Calculated properties

At the AM05 level, Ge₃SnSi₂N₈ in #6 (remark: doubtful: it includes the strain energy of another functional's geometry) shows an energy of mixing from Ge3Si3N8 and Ge3Sn3N8 in the P-6 structure of 57.39 meV/atom.
According to DFT-PBE, Ge₃Sn₂SiN₈ in #6 (remark: doubtful: the cell and its end members may not have kept one structure) has an energy of mixing from Ge3Si3N8 and Ge3Sn3N8 in the P-6 structure of 52.70 meV/atom.